Calculated properties

We ran GGA-PBEsol on the step along [1-10] on the (110) surface of MoSi2 (moly disilicide) (C11b-type, (3 3 -2) vicinal surface, terrace width 11.7 Å, unreconstructed one-layer-high step, edge termination most stable in PBEsol at mid-range μ, lowest-coordinated Si with CN = 5, non-stoichiometric with +1 Si per period beyond bulk and terrace content) and found that its decrease in step formation energy per step period upon structural relaxation is 109 meV, its excess broken bonds over the flat terrace per repeat unit of the step edge (bond length ≤ 3.13 Å) is 4, its unit cell length along the step edge is 4.51 Å and its ledge height is 2.26 Å.